Calculations on a (11-20) slab of ZrNb3Al2C2 [P3m1] (7.8 Å thick film) with r2SCAN+rVV10 yield a density of states within about 0.2 eV of the Fermi level of 0.544 states/eV per atom.
With DFT (r2SCAN), we obtain for a (010) slab of Pd4Au3Sn2 [C2/m] (4.1 Å thick film) (remark: doubtful) a density of states within about 0.2 eV of the Fermi level of 0.430 states/eV per atom.